Calculated properties

Calculations on a regular C-C bond with added F near the interface of SiO2 on the polar faces of 4H-SiC (model 4) (1.1 Å into the 4H-SiC from interface 1, the Si face, (0001), of 4H-SiC against SiO2) with DFT-r2SCAN (remark: one site in one model; the passivant doesn't stay bonded at the defect; not checked against measurements) yield a binding energy (positive if bound) relative to interstitial F 7.2 Å into the 4H-SiC (Fermi level at mid-gap of 4H-SiC) of 3.06 eV and a binding energy (positive if bound) relative to interstitial F 7.2 Å into the 4H-SiC (Fermi level at the CBM of 4H-SiC) of 3.06 eV.